First-principles data

At the r2SCAN level, the (001) surface of ZnVO3 [Pnma] (5.0 Å film) shows an electron affinity of 4.40 eV.
At the TM level, a (010) slab of MgCd$_{4}$Se$_{2}$Te$_{3}$ [Cm] (8.9 Å thick layer) shows an electron affinity of 3.84 eV.
At the PBEsol level, a (001) slab of Ca$_{2}$BN$_{2}$F [Pnma] (9.9 Å thick layer) shows an electron affinity of 1.94 eV.
At the HSE06 level, a (10$\bar{1}$0) slab of LiAuH$_{2}$ [R$\bar{3}$m] (9.1 Å thick layer) shows an electron affinity of 3.80 eV.
At the PBEsol level, an ultrathin sheet of Sn$_{4}$Se$_{3}$S$_{5}$ (remark: doubtful) shows an electron affinity of 5.26 eV.
According to LDA, a (100) slab of Zn$_{2}$Ge$_{3}$O$_{8}$ [C2/m] (9.6 Å thick layer) has an electron affinity of 4.16 eV.
According to vdW-DF-cx, the (001) surface of Ba2GaSe [Cmcm] (4.5 Å film) has an electron affinity of 1.14 eV.
At the MS0 level, a (100) slab of CuIn$_{2}$PSe$_{2}$ [I$\bar{4}$m2] (10.3 Å thick layer) shows an electron affinity of 4.36 eV.
According to r2SCAN, a (100) slab of RbCaCl$_{3}$ (rubidium calcium trichloride) [I4/mcm] (14.7 Å thick layer) has an electron affinity of 1.77 eV.
At the LDA level, a (001) slab of Ta$_{4}$SiSe$_{8}$ [F$\bar{4}$3m] (10.3 Å thick layer) shows an electron affinity of 4.52 eV.
At the r2SCAN level, a sheet of 2H-WTe2 [P63/mmc] (2 layers) shows an electron affinity of 3.69 eV.
According to LDA, an ultrathin sheet of Pd$_{2}$SeS$_{3}$ [Pc] (3 layers thick) has an electron affinity of 4.98 eV.
At the r²SCAN+SOC level, the (0 0 1) face of TlCO2H [Pnna] (8.7 Å thick film) shows an electron affinity of 3.26 eV.
At the HSE06 level, a neutral F vacancy defect (site 3 of 3) in a sheet of MgSb$_{2}$F$_{8}$ (supercell size: 33 atoms) (remark: doubtful) shows an electron affinity of 3.36 eV.
According to HISS, the (11-20) surface of In2Al2BAs5 [R3m] (4.0 Å film) has an electron affinity of 3.62 eV.
At the HSE06 level, an ultrathin sheet of TeSe$_{2}$ shows an electron affinity of 4.99 eV.
According to sX-LDA, a (100) slab of Li$_{2}$AgAsS$_{4}$ [I$\bar{4}$2m] (5.5 Å thick layer) has an electron affinity of 3.76 eV.
At the SOGGA level, a (110) slab of Tl$_{2}$Cu$_{2}$SnSe$_{4}$ [Fmm2] (12.0 Å thick layer) shows an electron affinity of 4.48 eV.
At the PBEsol level, a (11$\bar{2}$0) slab of InGeGaTe$_{3}$ [P3m1] (4.2 Å thick layer) shows an electron affinity of 4.43 eV.
According to LDA+SOC, an ultrathin sheet of CdPSe$_{2}$S [C2/m] (2 layers thick) has an electron affinity of 4.64 eV.
According to LDA+SOC, an ultrathin sheet of TeAsCl [P3m1] (1L) (remark: doubtful) has an electron affinity of 4.04 eV.
According to PBEsol+D3, a (100) slab of Mg$_{2}$CdZn$_{2}$Se$_{5}$ [I$\bar{4}$m2] (6.2 Å thick layer) has an electron affinity of 3.55 eV.
At the r2SCAN level, an ultrathin sheet of MoTlOI$_{4}$ [C2] (3 layers thick) (remark: not the ground state) shows an electron affinity of 5.18 eV.
According to r2SCAN, a (100) slab of stannite Cu$_{2}$HgSiTe$_{4}$ [I$\bar{4}$2m] (15.2 Å thick layer) has an electron affinity of 4.78 eV.
At the PBEsol level, substitutional Ti on the Sc site in a sheet of ScI$_{3}$ (scandium(III) iodide) (1-in-8 replacement) shows an electron affinity of 4.66 eV.
According to HSE06, the (001) surface of IrBiSe [P213] (12.6 Å film) has an electron affinity of 4.22 eV.
At the HSE06 level, a (001) slab of CuCo$_{2}$As$_{2}$O$_{8}$ [P$\bar{1}$] (18.7 Å thick layer) shows an electron affinity of 5.29 eV.
At the HSE12 level, a (110) slab of Ga$_{3}$PAs$_{2}$ [Cmc2$_{1}$] (11.6 Å thick layer) shows an electron affinity of 3.52 eV.
At the PBEsol level, a (11$\bar{2}$0) slab of ZnAlAsS [R3m] (7.8 Å thick layer) shows an electron affinity of 3.80 eV.
According to EV93, a (100) slab of Cd$_{4}$SnSe$_{5}$ [I4/mmm] (8.0 Å thick layer) has an electron affinity of 3.52 eV.
According to r²SCAN+D4, the (11-20) surface of Mg2Cd3S3Se2 [R3m] (8.3 Å film) has an electron affinity of 3.81 eV.
According to PBEsol+D3(BJ), a (110) slab of B$_{2}$PAs [I$\bar{4}$2d] (11.5 Å thick layer) has an electron affinity of 5.04 eV.